transition-state theory on r2SCAN+rVV10 run on clean (111) facet of Cu, reaction HfCl4 → HfCl3* + Cl* at a full inhibitor layer of (dimethylamino)dimethyl(octyl)silane (bound by SiMe2(nOct)(NMe2) → SiC12H28N* + ½ H2; 1.3 per nm²), less one molecule per cell,, 1.48 nm² supercell, gas pressure 10 Pa (remark: not checked against measurements; the product can fall back, so it assumes a further step that takes 1 s; with estimated vibrations) finished: log10(net TOF / s⁻¹) at 150 °C, without competing reactions = -2.0, log10(net TOF / s⁻¹) at 250 °C, without competing reactions = -1.5, log10(net TOF / s⁻¹) at 350 °C, without competing reactions = -1.5
r2SCAN+rVV10 run on hydroxylated anatase TiO2(001) with 4.7 singly coordinated OH per nm², after adsorbing 0.8 HCl per nm², cell area 1.28 nm² (remark: a rebuilt layer, which a real surface needn't reach) finished: initial mean Bader charge of surface Ti later bonded to 1 added Cl = 2.31 e, mean net atomic charge (Bader) after modification, surface Ti with 1 added Cl neighbours = 2.28 e, mean Ti–O back-bond length before modification, for back bonds that stay intact, surface Ti bonded to 1 of the added Cl = 1.977 Å, average backbond length to O after the modification for surface Ti bound to 1 of the added Cl (intact backbonds only) = 1.968 Å
DD-PBE0 on HSE06 geometries run on diamond cubic Si (Fd-3m, #227), substitutional palladium impurity neighboring the hydrogen interstitial, charge 0, spin 1/2, about C1 symmetry, nucleus: Si with 4 Si at 2.35 to 2.36 Å, 3.83 Å from the atom with the most spin finished: net spin within the atom's Voronoi cell = 0.028 electrons
r2SCAN ΔSCF on r2SCAN+rVV10 geometries run on bare (001) surface of C54-TiSi2, C atom (bonded to 3 H and Ga, and to Ti of the surface; one of 2 alike) of intact adsorbed GaMe3, θ = 0.64 nm⁻² (remark: not checked against measurements; the thin slab distorts; the surface is metastable, as it has a lower form; at best metastable, as a reacted form is lower) finished: C 1s core-level shift relative to C bonded to 3 H and Ga in gas-phase GaMe3, with the work function of the adsorbate-free surface added = -1.81 eV, initial-state part of the C 1s shift (relative to C bonded to 3 H and Ga in gaseous GaMe3, after adding the adsorbate-free surface's work function) = 0.73 eV, final-state (screening) part of the C 1s shift (relative to C bonded to 3 H and Ga in gaseous GaMe3, after adding the adsorbate-free surface's work function) = -2.54 eV
r2SCAN+rVV10 run on EtSH adsorbed on bare NiSi(010), in the setting Pnma, whose b is the shortest axis, coverage 0.89 per nm², intact (remark: the thin slab distorts; the surface is metastable, as it has a lower form; at best metastable, as a reacted form is lower in r2SCAN+rVV10) finished: length of the shortest adsorbate-to-surface S-Ni bond = 2.25 Å, largest change in S-C bond length on adsorption = 0.012 Å
DD-PBE0 run on hydrogen interstitial (H_i) in a-In-Ga-Zn-O with In:Ga:Zn = 2:2:1, site-averaged (remark: a learned potential made the glass; not checked against measurements; leaves out levels buried in the valence band, so may be too shallow; some of its traps are shallow in r2SCAN, and may ionise in a larger cell) finished: filled Kohn-Sham defect level relative to the conduction band minimum (charge -1, as a hydroxyl beside two trapped electrons) = -1.83 eV
rev-vdW-DF2 run on surface reaction CH2NH2(a) → CH2(a) + NH2(a) on ZrSi2(021) terminated by Si (cell with c < a < b) (remark: not checked against measurements) finished: ΔrE for separately adsorbed species = -0.83 eV
r2SCAN+rVV10 run on t-ZrO2:Sr (P42/nmc) with 3.12% Sr on the cation sublattice and 1.56% charge-compensating V_O on the O sublattice, in-plane lattice fixed to the polar phase's (111) plane at +2% biaxial strain, most stable orientation of this phase, one Zr31SrO63 special quasirandom structure (remark: the tetragonal cell is distorted, and is tetragonal only on average) finished: calculated density = 5.917 g/cm3, effective polar phonon frequency = 262 1/cm